Ti substituting for Al at the coincidence interface of Al3Sc(111) with O-terminated α-quartz SiO2(0001), most stable site, one solute atom per 0.87 nm², matched at 3:4 surface cells, rotated by 30°, SiO2 strained by 1.7% and 1.7% by DFT (r2SCAN) (remark: an idealized interface, with no sites tried inside the SiO2; the partner has distorted; a lower structure may exist) -> smallest Ti-O spacing around the Ti solute 2.14 Å, smallest Ti-Al spacing around the Ti solute 2.76 Å, smallest Ti-Si spacing around the Ti solute 2.88 Å, Hirshfeld magnetic moment of the titanium solute 1.60 μB, Voronoi polyhedral volume of the Ti solute atom 17.9 Å^3